- GaN, substitutional Sb impurity at the N site, charge +2, spin 1, about C1 symmetry, nucleus: N with 4 Ga at 1.91 to 1.98 Å, 3.17 Å from the atom with the most spin: r2SCAN on HSE06 geometries (remark: the ground state is unsure; in a test radical the isotropic part was over 25% off the all-electron value) ¹⁴N Fermi contact hyperfine constant 6.90 MHz, dipolar hyperfine coupling T of ¹⁴N (A∥ = A_iso + 2T) 2.57 MHz
- β-Si3N4, substitutional Au impurity at the Si site, charge -2, spin 1/2, about C1 symmetry, nucleus: N with 2 Si at 1.65 Å and 1 Au at 2.04 Å, 2.04 Å from the atom with the most spin: DD-PBE0 on HSE06 geometries ¹⁴N Fermi contact hyperfine constant 16.2 MHz, dipolar hyperfine coupling T of ¹⁴N (A∥ = A_iso + 2T) 4.14 MHz, quadrupolar coupling constant C_Q for nitrogen-14 -2.11 MHz, spin-up minus spin-down electron count in the atom's Voronoi cell 0.085 electrons